Computed values

In the lab, Pt (Fm-3m) shows a shear modulus of 61 GPa (polycrystal, 291 K, pure, cast), a Young's modulus of 170 GPa (fcc), a C11 of 347 GPa (cubic, single crystal, 298 K) and a C12 of 251 GPa (cubic, single crystal, 298 K). DFT (PBE) gives platinum (Fm-3m, #225) a density of states at the Fermi level of 2.082 states/eV per atom, a mean Fermi velocity of 3.873 10⁵ m/s, a shear modulus (Hill average) of 55.30 GPa, a Young's modulus (Hill average) of 154.5 GPa, an elastic constant C11 of 307.6 GPa and an elastic constant C12 of 219.6 GPa.
DFT (PBE) predicts that Fe5B2Ge (I4/mcm, #140) (keeping the Fe5B2Si lattice) has a density of states within about 0.4 eV of the Fermi level of 0.870 states/eV per atom, a spin polarisation near the Fermi level of -40.23 % and a largest spin moment on one atom of 2.108 μB.
DFT (PBE) gives VYMg2O6 (Cc, #9) a hole mass (harmonic mean over directions) of 5.422 m_e.
PBE+D3(BJ) predicts that ordered Ge1.5Si1.5N4 (C2, #5) ((010) biaxial strain, ε_∥ = +2.4%, ε_⊥ = 0) has a calculated smallest direct gap of 2.357 eV.
HSE06 hybrid DFT gives LaOF (P4/nmm) a calculated smallest direct gap of 3.763 eV.
DFT (PBEsol) gives zinc-blende indium arsenide (F-43m, #216) (uniaxial strain ε = +2% along [111]) an energy relative to the unstrained cell of 2.833 meV/atom and a uniaxial stress, positive in tension of 1.743 GPa.
PET-OMAD-S (machine-learned potential) gives ordered In0.4Ga0.6P (R3m, #160) a formation energy of -0.3 eV per atom.
DFT-LDA gives CdPbS2 (R-3m, #166) a hole mass (harmonic mean over directions) of 0.479 m_e.